DFT results

compound  case  theory  remark  energy cost of splitting off one atom as an isolated adatom [eV]
Al6 cluster adsorbed on clean TiC(100)  most stable structure located, not reacted with the substrate  r2SCAN+rVV10  this method missed its lab check; a much lower form may have been missed; a larger cell may hold a lower, longer shape  1.67
5-atom Co cluster on the bare α-MoO<sub>3</sub>(010) surface  most stable structure located, not reacted with the substrate  DFT (PBEsol)  the same calculation in r2SCAN+rVV10 missed its lab check; an atom lies within the surface; may include a change of the surface itself; includes the cost of raising sunken adatoms to the surface; the flat form isn't level  -0.31
Co_5 on low-temperature (α) cristobalite SiO<sub>2</sub>(101), 4.9 Cl·nm⁻²  most stable structure located, not reacted with the substrate  r2SCAN+rVV10  this method missed its lab check; an atom lies within the surface; may include a change of the surface itself; includes the cost of raising sunken adatoms to the surface; rests on an intact structure that is metastable against reacting with the surface; the heaped form may be barely stable, or a saddle  2.50
Re_4/hydroxylated α-Al<sub>2</sub>O<sub>3</sub>(0001) with 15.3 μ-OH per nm²  most stable structure located, not reacted with the substrate  r2SCAN+rVV10  this method missed its lab check; may include a change of the surface itself  4.51
4-atom In cluster on TiN(111) capped by 1 ML F occupying the N sites of the following layer  most stable structure located, not reacted with the substrate  r2SCAN+rVV10  this method missed its lab check; a larger cell may hold a lower, longer shape; an idealized termination  1.30
Ta6 cluster adsorbed on monolayer MoSe<sub>2</sub>  most stable structure located, not reacted with the substrate  r2SCAN+rVV10  this method missed its lab check; a larger cell may hold a lower, longer shape; rests on an intact structure that is metastable against reacting with the surface  4.63
Mn5 cluster adsorbed on clean GaAs(110)  most stable structure located, not reacted with the substrate  r2SCAN+rVV10  this method missed its lab check; an atom lies within the surface; may include a change of the surface itself; includes a change of depth between the clusters; a larger cell may hold a lower, longer shape; rests on an intact structure that is metastable against reacting with the surface; the flat form isn't level  0.30